Calculated properties

| Crystal | Space group | Case | Theory | Result |
|---|---|---|---|---|
| Cu8P2S5 | Cm | element: Cu, temperature: 600, vacancies: 0 | PET-MAD corrected by r2SCAN, by classical dynamics | log tracer diffusion coefficient of Cu (or its upper limit) at 600 K in the perfect crystal -5.81 log₁₀ of cm²/s; log10 of Cu's ionic conductivity (or its upper limit) at 600 K in the perfect crystal, in dynamics under a potential corrected by DFT -1.67 S/cm; activation energy of Cu's diffusion in the perfect crystal, in dynamics under a potential corrected by DFT 0.33 eV |
| K4TeSe | P4/mmm | - | r2SCAN+rVV10, quasi-harmonic to first order | mean linear thermal expansion at 300 K by r2SCAN 25.2 10⁻⁶/K; mean Grüneisen parameter at 300 K by r2SCAN 1.24; thermal pressure coefficient at 300 K by r2SCAN 1.23 MPa/K |
| Ce2Ge4O16PbTh | C222 | - | r²SCAN | net moment 0.0 μB/atom |
| AgAu5Cu6 | C2/m | - | r²SCAN | shear modulus 33 GPa; Young's modulus 93 GPa |